First-principles data

## bare Ir(111) slab, C atom (in C14H17Ru; bonded to 3 H and C; 4.9 Å above the adsorbate-free surface's top heavy atom) of reacted Ru(EtCp)2 (split into C14H17Ru (on Ir) and H (on Ir)), at a coverage of 0.98/nm²
r2SCAN ΔSCF on r2SCAN+rVV10 geometries results
remark: not checked against measurements; other products may be lower; the hole is probably overscreened in this small cell; a charge-transfer final state, so the main line may lie higher
core-level C 1s binding-energy shift (relative to C bonded to 3 H and C in gaseous Ru(EtCp)2, after adding the adsorbate-free surface's work function): 0.65 eV
final-state (screening) part of the C 1s shift (relative to C bonded to 3 H and C in gaseous Ru(EtCp)2, after adding the adsorbate-free surface's work function): -1.31 eV